Simulation summary

AlMnNiTi (space group F-43m), at 600 K by DFT-r2SCAN => median free path (heat carriers) 17 nm, median speed (heat carriers) 3.6 km/s, median lifetime (heat carriers) 6.2 ps
ordered InTe0.5Se0.5 (space group P-6m2), at 600 K by r2SCAN+rVV10 => median free path (heat carriers) 28 nm, median speed (heat carriers) 1.5 km/s, median lifetime (heat carriers) 17 ps